{"compound": "AlNaGeSe4", "space_group": "#23", "method": "r2SCAN+rVV10", "density [g/cm³]": 3.95, "energy above competing phases [meV/atom]": -6, "cohesive energy [eV/atom]": 3.65}
{"compound": "Ni4TiGeRe4Te2O28", "space_group": "P312", "method": "r2SCAN meta-GGA", "density [g/cm³]": 5.78, "energy above competing phases [meV/atom]": 31, "cohesive energy [eV/atom]": 5.15}